DFT results

formula; space group; system; functional; result
zinc-blende gallium phosphide; F-43m; S_P, charge state +1; DFT-r2SCAN; "shortest S–Ga distance around S (×4) 2.46 Å; longitudinal force constant Φ_L(S–Ga) for the 4 Ga atoms nearest to S 2.6 eV/Å²"
beta-gallium oxide; -; S_O, 3-fold O site (2 Ga_oct neighbors), q = 0; DFT-r2SCAN; "shortest S–Ga interatomic distance 2.18 Å; k_stretch(S–Ga) for the nearest Ga 11.1 eV/Å²; d(S–Ga) for the 2nd–3rd nearest Ga atoms 2.28 Å; S–Ga stretching force constant for the 2nd to 3rd nearest Ga atoms 7.3 eV/Å²"